Calculated properties

We ran dielectric-dependent r²SCAN hybrid on r²SCAN geometries on Zn on Ga's site at the As core of the Lomer edge dislocation in GaAs (space group F-43m) (Burgers vector 1/2⟨110⟩, line along ⟨110⟩, glide plane (001), core structure: 5/7 ring, one defect per 16.0 Å of line) (remark: the same calculation in r2SCAN missed its lab check in Si; includes the potential of a charged line, which depends on the cell; the crystal between the cell's cores is strongly sheared) and found that its defect–dislocation binding energy for q = -1, positive for attraction is 0.76 eV.